compound  symmetry  theory  remark  result
intermetallic Zr2Ga3  Fdd2  r²SCAN  -  net magnetization 0.00 μ_B/atom
orthorhombic SrBi2Ta2O9(110) covered by hexagonal MoS2(0001)  -  r2SCAN+rVV10  -  ideal work of separation 0.325 J/m^2; minimum interfacial distance 2.79 Å; interface dipole barrier -0.144 eV
cubic CsBr(100)/monoclinic Ga2O3(100) heterostructure  -  r2SCAN+rVV10 with HSE06 band edges  -  barrier height for holes going from CsBr to Ga2O3 3.44 eV; barrier height for electrons going from Ga2O3 to CsBr 4.84 eV
cubic NbO(100) covered by hexagonal LaGa2(10-12)  -  r2SCAN+rVV10  -  ideal work of separation 2.60 J/m^2; minimum interfacial distance 2.66 Å; ΔΦ (LaGa2 relative to NbO) 0.815 eV
monoclinic NdSe2(10-2)/α-BaCu2Se2(001) heterostructure  -  r2SCAN+rVV10 with HSE06 band edges  4f levels left out  barrier height for holes going from NdSe2 to BaCu2Se2 -0.0646 eV; barrier height for electrons going from BaCu2Se2 to NdSe2 -1.31 eV
hexagonal Be(10-10)/m-LaVO4(001)  -  r2SCAN+rVV10 with HSE06 band edges  this method failed a lab check: a barrier's change between two metals on one substrate  n-type Schottky barrier 0.618 eV; p-type Schottky barrier 4.50 eV
P-421m BaTe3(001) on F-43m TiNiSn(100)  -  r2SCAN+rVV10  -  ideal work of separation 1.68 J/m^2; minimum interfacial distance 2.47 Å; interface dipole barrier 0.693 eV
body-centered cubic W(110) covered by trigonal V6C5(0001), lattice match 2  -  r2SCAN+rVV10  -  ideal work of separation 6.00 J/m^2; minimum interfacial distance 1.97 Å; ΔΦ (V6C5 relative to W) 0.417 eV